DFT results

| formula | symmetry | system | theory | remark | result |
|---|---|---|---|---|---|
| 2H-tungsten diselenide | No. 194 | nearest-neighbor Cl_Se–V_Se pair, 2H polytype, at the measured lattice, charge +1, atom: W with 1 Cl at 2.43 Å and 4 Se at 2.52 to 2.53 Å, 2.4 Å from the defect | HSE06 ΔSCF on r²SCAN geometries | such values missed their lab check, which had only other elements | core-level W 4f binding-energy shift (relative to the perfect crystal) 0.70 eV |
| 2H-tungsten disulfide | - | nearest-neighbor Cl_S–N_S pair, 2H polytype, at the measured lattice, charge 0, atom: W with 1 N at 2.01 Å, 4 S at 2.39 to 2.40 Å and 1 Cl at 2.52 Å, 2.0 Å from the defect | r²SCAN ΔSCF | such values missed their lab check, which had only other elements | core-level W 4f binding-energy shift (relative to the perfect crystal) 0.28 eV; initial-state part of the W 4f shift (relative to the perfect crystal) 0.28 eV; final-state (screening) part of the W 4f shift (relative to the perfect crystal) 0.00 eV |